Calculated properties

Formula & Symmetry & Method & Result \\
\hline
BaCaZr2O6 & No. 121 & DFT-r2SCAN & calculated density 5.412 g/cm3; mean nearest-neighbour (NN) spacing 2.205 angstrom; cell length a 5.773 angstrom; unit-cell edge length c 8.393 angstrom; average distance from the Ba site to its 8 nearest neighbors 2.827 angstrom \\
Cu2TiSnO6 & No. 146 & DFT-PBEsol & calculated density 6.069 g/cm3; mean nearest-neighbour (NN) spacing 1.965 angstrom; cell length a 5.173 angstrom; unit-cell edge length c 13.80 angstrom; average distance from the Cu site to its 6 nearest neighbors 2.094 angstrom \\